Computed values

When a NiHf2C(110) slab (space group Cmcm) (d_slab = 6.5 Å) is calculated with r2SCAN, the vacuum work function is 3.3 eV. When the (10-11) surface of YAlSi2 (space group P-3m1) (16.9 Å film) is calculated with HSE06, the vacuum work function is 4.3 eV. We ran HSE06 on the (001) surface of ScAu2Si (space group Cmcm) (10.4 Å film) and found that its vacuum work function is 4.8 eV. When a (10-10) slab of Ga3MnCa3Ge2 (around 12 Å in thickness, indices relative to the ordered structure's axes, outermost Ca exchanged for Y) is calculated with HSE06, the vacuum work function is 3.1 eV. We ran r2SCAN on a SnFe2PbO6(010) slab (space group Pmn2_1) (d_slab = 11.0 Å) (remark: not the ground state; doubtful) and found that its vacuum work function is 4.4 eV. We ran r2SCAN+SOC on a nanosheet of ReMoSe4 (space group Pmmn) (4-layer slab) and found that its vacuum work function is 4.3 eV. When an Al5CuIr4(101) slab (space group P4/mmm) (d_slab = 8.8 Å) is calculated with PBEsol, the vacuum work function is 4.3 eV. We ran r2SCAN+rVV10 on an AlInMg(100) slab (space group P4/nmm) (d_slab = 7.7 Å) and found that its vacuum work function is 3.9 eV. When a CdNaAs(001) slab (space group Pnma) (d_slab = 12.0 Å) is calculated with PBEsol, the vacuum work function is 3.3 eV. When a nanosheet of SnWS2Se2 (space group Cm) (layer count 1) is calculated with r2SCAN+rVV10 (remark: doubtful), the vacuum work function is 5.8 eV. When a (110) slab of AuSn (approximately 15 Å thick, with Bi on the outermost Sn sites) is calculated with HLE17, the vacuum work function is 4.8 eV. When a GaLa3Si(010) slab (space group P2_1/m) (d_slab = 4.9 Å) is calculated with HSE06, the vacuum work function is 2.8 eV. When the (10-10) surface of ZrCoC (space group P-62m) (5.1 Å film) is calculated with r2SCAN, the vacuum work function is 3.3 eV. When an ordered Zr2.5Ti0.5Zn2(110) slab (space group P4/mmm) (d_slab = 4.6 Å) is calculated with PBEsol, the vacuum work function is 4.0 eV. We ran TASK on the (100) surface of Y5P4S (space group I4/m) (8.8 Å film) and found that its vacuum work function is 2.7 eV. We ran HSE03+SOC on the (110) surface of MgPd2Sb (space group Fm-3m) (11.4 Å film) and found that its vacuum work function is 4.3 eV. We ran EV93 on a neutral missing In atom (VIn) (next to 1 In, 2 S and 1 Se) in a sheet of ordered InSe0.5S0.5 (32-atom supercell) (remark: doubtful) and found that its vacuum work function is 5.7 eV. When a nanosheet of MoTaS3Se (space group Pmc2_1) (layer count 1) is calculated with LDA (remark: doubtful), the vacuum work function is 6.2 eV. We ran r2SCAN+SOC on a GaZnMg(110) slab (space group C2/m) (d_slab = 11.1 Å) and found that its vacuum work function is 4.4 eV. When an Al4Co2Ir(0001) slab (space group R-3m) (d_slab = 12.9 Å) is calculated with HSE06, the vacuum work function is 4.5 eV. When As substituting for Te (next to 3 Hf) in a sheet of Hf2TiSe2Te4 (1 in 12) is calculated with r2SCAN, the vacuum work function is 5.4 eV. When a Cu2NiSr(10-10) slab (space group R-3m) (d_slab = 4.7 Å) is calculated with r2SCAN+rVV10, the vacuum work function is 3.2 eV. We ran r2SCAN on an AlK2F6(10-10) slab (space group P-3m1) (d_slab = 9.7 Å) and found that its vacuum work function is 7.8 eV. We ran HSE06 on a (10-10) slab of MnSc6As2 (around 12 Å in thickness, indices relative to the ordered structure's axes, outermost Sc exchanged for Ti) (remark: doubtful) and found that its vacuum work function is 3.4 eV. We ran PBEsol on a lithium indium diselenide(10-10) slab (space group R-3m) (d_slab = 11.2 Å) and found that its vacuum work function is 5.3 eV. We ran r2SCAN on a ZrCuP2(100) slab (space group P4/nmm) (d_slab = 8.9 Å) and found that its vacuum work function is 4.6 eV. When an InCu2Pd8(100) slab (space group C2/m) (d_slab = 13.2 Å) is calculated with HSEsol, the vacuum work function is 4.9 eV. We ran PBEsol on an ordered Sr0.5Ca0.5Si2(11-20) slab (space group P-3m1) (d_slab = 3.9 Å) and found that its vacuum work function is 3.9 eV. We ran r2SCAN on a Co4Fe(101) slab (space group I4/m) (d_slab = 7.6 Å) and found that its vacuum work function is 4.3 eV. We ran PBEsol on a nanosheet of Zr12PS19Te4 (remark: doubtful) and found that its vacuum work function is 6.0 eV. When an AlMnSi(110) slab (space group I4mm) (d_slab = 10.6 Å) is calculated with rVV10, the vacuum work function is 4.5 eV. We ran HISS on an Al3Ga2O8(100) slab (space group C2/m) (d_slab = 9.0 Å) and found that its vacuum work function is 8.3 eV.